Computed values

compound & space group & case & theory & remark & A$_{iso}$(¹³⁹La) [MHz] & anisotropic ¹³⁹La hyperfine coupling constant b (A∥ = a + 2b) [MHz] \\
\hline
hexagonal La2O3 & P-3m1 & F on O's site next to Ge on La's site, charge -1, spin 1/2, on the O site with 4 La at a mean 2.39 Å, about C1 symmetry, nucleus: La with 7 O at 2.35 to 2.81 Å, 3.9 Å from the atom with the most spin & PBEsol on HSE06 geometries & this charge is never the stable one; the isotropic part lacks core polarization & 19.5 & 2.16 \\